aminated (001) surface of monoclinic HfO2 with bridging NH2 and OH densities of 3.8 and 3.8 nm⁻², respectively, HfCl4 adsorbed on a full inhibitor layer of aniline (bound by aniline + NH2* → C6H6N* + NH3; 3.8 per nm²), 1.06 nm² cell by transition-state theory on rev-vdW-DF2//r2SCAN+rVV10 (remark: not checked against measurements; the slab has a lower form; with estimated vibrations) => log10 of the rate constant of molecular desorption in s⁻¹ (150 °C) 12.2
bare TiN(100) surface, reaction NiCp2 → Ni(C5H5)* + C5H5* (NiCp2 = bis(cyclopentadienyl)nickel) at a full inhibitor layer of aniline (bound by aniline → C6H6N* + ½ H2; 4.5 per nm²), 1.78 nm² cell, gas at 10 Pa by transition-state theory on r2SCAN+rVV10 (remark: not checked against measurements; from a constrained structure, not a true saddle; its electronic state is in doubt; with estimated vibrations) => log10 of the prefactor of the reaction from the adsorbed state in s⁻¹ (250 °C) 12.9, log10 of the rate constant of the reaction from the adsorbed state in s⁻¹ (250 °C) -63.2